Simulation summary

crystal & system & theory & remark & result \\
\hline
methylated amorphous SiO2 (a model of SiOCH), with 2.8 Si-CH3 and 1.4 OH per nm² & reaction O-H* + Ru(dmbd)(CO)3 → O-Ru(CO)3(dmbd·H)* (Ru(dmbd)(CO)3 = tricarbonyl(2,3-dimethylbutadiene)ruthenium), 1.45 nm² cell & optB88-vdW//r2SCAN+rVV10 & r2SCAN+rVV10 missed its lab check on barriers; a lower path may exist; one patch of a glass that a learned potential made; the slab may have a lower form & activation energy from the adsorbed state 1.19 eV; energy of the transition state with respect to the separated reactants 0.30 eV \\
otherwise H-covered Si(001)-2×1 & reaction CH3* + H* → CH4(g) (recombinative desorption) at the two atoms of one dimer (Si-CH3 and Si-H), 2.36 nm² cell & r2SCAN+rVV10 & this method missed its lab check on barriers & E$_a$ 2.91 eV; reverse barrier height with respect to the products in their adsorbed state 1.07 eV \\
amorphous Si$_3$N$_4$, surface groups: 4.3 NH$_2$/nm² + 4.3 NH/nm² & reaction N-H* + WF6 → N-WF5* + HF, simulation cell cross-section 1.16 nm² & rev-vdW-DF2//r2SCAN+rVV10 & r2SCAN+rVV10 missed its lab check on barriers; its edge-sharing tetrahedra may be unusually reactive; one patch of a glass that a learned potential made; the adsorbed molecule has a nearly broken bond; the saddle may be that of another motion; the slab has a lower form & activation energy from the adsorbed state 0.73 eV \\